Li₄Sc₃InTe₈ [C2/m] by HSE -> enthalpy of mixing ΔH_mix from the Pnnm end members LiScTe₂ and LiInTe₂ 8.110 meV per atom